Calculated properties

PET-OMat-S (machine-learned potential) run on Mg2CdZn2S5 [R3m, rhombohedral] finished: stiffness matrix element C44 = 18.22 GPa, VRH Poisson's ratio = 0.333, isotropic aggregate VP = 5.134 km s⁻¹, shear sound speed (polycrystalline) = 2.571 km s⁻¹, ΘD (elastic) = 304.2 K